{"compound": "Sc3Hf2ZrFeTe2", "space_group": "Amm2", "method": "DFT-PBE", "formation energy [eV per atom]": -0.56}
{"compound": "Cd2Zn8Te5SSe4", "space_group": "Pm", "method": "DFT-PBEsol", "remark": "doubtful: it includes the strain energy of another functional's geometry", "formation energy [eV per atom]": -0.45}
{"compound": "Ge2Si3C3Sn2", "space_group": "R3m", "method": "DFT-r2SCAN", "formation energy [eV per atom]": 0.47}
{"compound": "NaCl-type LiH", "observed": "formation enthalpy -90.54 kJ/mol (298.15 K)", "method": "PBE+D4", "formation energy [eV per atom]": -0.49}
{"compound": "Ge2SnN4", "space_group": "Cc", "method": "SevenNet-0 (machine-learned potential)", "formation energy [eV per atom]": 0.09}
{"compound": "Ti5CN4", "space_group": "Immm", "method": "PET-OMat-S (machine-learned potential)", "formation energy [eV per atom]": -1.62}
{"compound": "In2Ga2AlAs3P2", "space_group": "Cm", "method": "PBE+D3", "formation energy [eV per atom]": -0.35}
{"compound": "Al2SiO5", "space_group": "Pnnm", "observed": "formation enthalpy -2591.3 kJ/mol (andalusite, 298 K)", "method": "DFT-PBE", "formation energy [eV per atom]": -2.95}
{"compound": "InGa3Se4", "space_group": "Pm", "method": "DFT (LDA)", "remark": "doubtful: it includes the strain energy of another functional's geometry", "formation energy [eV per atom]": -0.51}
{"compound": "HfTe2", "space_group": "P-3m1", "method": "PBE+D3(BJ)", "formation energy [eV per atom]": -0.82}
{"compound": "In2Ga2As3P", "space_group": "Pm", "method": "PBE+D3", "formation energy [eV per atom]": -0.30}
{"compound": "CdZn5Se6", "space_group": "P3m1", "method": "r2SCAN+D4", "formation energy [eV per atom]": -0.81}
{"compound": "Sc2GaAlO6", "space_group": "R3", "method": "MACE-MPA-0 (machine-learned potential)", "formation energy [eV per atom]": -3.09}
{"compound": "InGaS2", "space_group": "R3m", "method": "DFT (LDA)", "remark": "doubtful: it includes the strain energy of another functional's geometry", "formation energy [eV per atom]": -0.66}
{"compound": "HfSnO4", "space_group": "P2/c", "method": "PBE+rVV10L", "remark": "doubtful: it includes the strain energy of another functional's geometry", "formation energy [eV per atom]": -2.63}
{"compound": "KRb2Bi", "space_group": "F-43m", "method": "DFT-r2SCAN", "formation energy [eV per atom]": -0.49}
{"compound": "ScHfSi", "space_group": "P63/mmc", "method": "PET-OMAD-S (machine-learned potential)", "formation energy [eV per atom]": -0.57}
{"compound": "Y2In2Ga3AlN8", "space_group": "Pm", "method": "PET-MAD-S 1.6+D3(BJ) (machine-learned potential)", "formation energy [eV per atom]": -0.83}
{"compound": "Li2TaNbO6", "space_group": "R3", "method": "DFT-PBE", "formation energy [eV per atom]": -2.64}
{"compound": "α-quartz SiO2", "observed": "formation enthalpy -910.6 kJ/mol (low-quartz, 298 K)", "method": "PBE+D3(BJ)", "remark": "doubtful: it includes the strain energy of another functional's geometry", "formation energy [eV per atom]": -2.83}
{"compound": "Hf4Te7Se", "system": "two-dimensional structure", "method": "DFT-PBE", "formation energy [eV per atom]": -0.89}
{"compound": "InGa2Sb3Te9", "system": "two-dimensional structure", "method": "DFT-PBEsol", "formation energy [eV per atom]": -0.11}
{"compound": "Al2AsBi", "space_group": "R3m", "method": "DFT-r2SCAN", "remark": "doubtful: it includes the strain energy of another functional's geometry", "formation energy [eV per atom]": -0.25}
{"compound": "Mg3CdF8", "space_group": "Cmmm", "method": "SevenNet-0 (machine-learned potential)", "formation energy [eV per atom]": -3.15}
{"compound": "Ga2TeSe", "system": "sheet", "method": "PBE+D3(BJ)", "remark": "doubtful: it includes the strain energy of another functional's geometry", "formation energy [eV per atom]": -0.37}
{"compound": "KAgSiO3", "space_group": "C2/c", "method": "PBE+D3(BJ)", "remark": "doubtful: it includes the strain energy of another functional's geometry", "formation energy [eV per atom]": -1.77}
{"compound": "HfSnS4", "space_group": "Imma", "method": "PET-OMat-S (machine-learned potential)", "formation energy [eV per atom]": -0.93}
{"compound": "SnSiGe2", "space_group": "Cm", "method": "PET-OMat-S (machine-learned potential)", "formation energy [eV per atom]": 0.05}
{"compound": "Rb2Pd3Se4", "space_group": "Fddd", "method": "DFT-PBE", "remark": "doubtful: it includes the strain energy of another functional's geometry", "formation energy [eV per atom]": -0.69}
{"compound": "SrCu2O3", "space_group": "Cmmm", "method": "WC", "remark": "doubtful: it includes the strain energy of another functional's geometry", "formation energy [eV per atom]": -1.40}
{"compound": "In2AlGaO6", "space_group": "Cm", "method": "DFT (LDA)", "formation energy [eV per atom]": -2.24}
{"compound": "AlB2N3", "system": "two-dimensional structure", "method": "DFT-r2SCAN", "formation energy [eV per atom]": -1.17}